Calculated properties

We ran r2SCAN on monoclinic Pt2Ba3O7 (Cc) and found that its density is 7.80 g/cc, its formation energy with respect to competing phases is 85 meV/atom and its energy of cohesion is 4.96 eV atom⁻¹. In the lab, Pt2Ba3O7 (hexagonal, P-62c) shows a density of 7.99 g/cm³.

We ran r2SCAN+rVV10 on cubic Hg4Se3S (P-43m) and found that its density is 7.91 g/cc, its formation energy with respect to competing phases is 32 meV/atom, its energy of cohesion is 1.99 eV atom⁻¹ and its DOS at the Fermi level is 0.01 per eV per atom.

We ran r2SCAN on Sr3In3Ga2 (Cmcm) and found that its density is 5.38 g/cc, its formation energy with respect to competing phases is 28 meV/atom, its energy of cohesion is 2.85 eV atom⁻¹ and its DOS at the Fermi level is 0.25 per eV per atom.

When D019 Cd3Mg (P63/mmc) is calculated with MS2, the density is 7.32 g/cc and the DOS at the Fermi level is 0.34 per eV per atom.

When monoclinic TaHf4ScGe4 (Pm) is calculated with r2SCAN, the density is 11.08 g/cc, the formation energy with respect to competing phases is 35 meV/atom, the energy of cohesion is 6.02 eV atom⁻¹ and the DOS at the Fermi level is 0.62 per eV per atom.

When rhombohedral Al6C3N2 (R-3m) is calculated with r2SCAN, the density is 3.04 g/cc, the formation energy with respect to competing phases is 101 meV/atom, the energy of cohesion is 5.54 eV atom⁻¹ and the DOS at the Fermi level is 0.05 per eV per atom. As measured, it has a density of 3.076 g/cm³ (X-ray density, X-ray diffraction).

We ran r2SCAN+rVV10 on tetragonal Sn2Ba3 (P4/mbm) and found that its density is 5.10 g/cc, its formation energy with respect to competing phases is 104 meV/atom, its energy of cohesion is 3.45 eV atom⁻¹ and its DOS at the Fermi level is 0.96 per eV per atom.

We ran r2SCAN+U+rVV10 on trigonal potassium fluorotitanate (K2TiF6) (P-3m1) and found that its density is 3.17 g/cc and its formation energy with respect to competing phases is -65 meV/atom. Experiment gives it a density of 3.012 g/cm³ (trigonal, 288 K).

When ZrTiTe4 (P2/m) is calculated with r2SCAN+rVV10, the density is 6.18 g/cc, the formation energy with respect to competing phases is 15 meV/atom, the energy of cohesion is 4.41 eV atom⁻¹ and the DOS at the Fermi level is 0.33 per eV per atom.

We ran r2SCAN+rVV10 on cubic Al3Si (Pm-3m) and found that its density is 2.97 g/cc, its formation energy with respect to competing phases is 146 meV/atom, its energy of cohesion is 3.87 eV atom⁻¹ and its DOS at the Fermi level is 0.36 per eV per atom.

When orthorhombic ScTe5 (Cmcm) is calculated with r2SCAN+D4, the density is 5.57 g/cc, the formation energy with respect to competing phases is 61 meV/atom and the DOS at the Fermi level is 0.26 per eV per atom.

We ran r2SCAN on AlB2-type titanium diboride (P6/mmm) and found that its density is 4.52 g/cc, its formation energy with respect to competing phases is -259 meV/atom, its energy of cohesion is 6.79 eV atom⁻¹ and its DOS at the Fermi level is 0.12 per eV per atom. Experiment gives it a density of 4.48 g/cm³ (bulk ceramic) and a cohesive energy of 1860 kJ/mol.

When RaCu(PO4)F (P212121) is calculated with r2SCAN+U, the density is 6.16 g/cc and the formation energy with respect to competing phases is -31 meV/atom.

When orthorhombic AgPS (Pnma) is calculated with rev-vdW-DF2, the density is 4.55 g/cc and the formation energy with respect to competing phases is 26 meV/atom.

When monoclinic lithium sulphate is calculated with r2SCAN+rVV10, the density is 2.28 g/cc, the formation energy with respect to competing phases is -135 meV/atom and the energy of cohesion is 4.60 eV atom⁻¹. When it is measured, the density is 2.22 g/cm³ (given as specific gravity).

We ran r2SCAN+rVV10 on tetragonal ZnMgTe2 (I-42d) and found that its density is 4.66 g/cc, its formation energy with respect to competing phases is 16 meV/atom and its energy of cohesion is 2.89 eV atom⁻¹.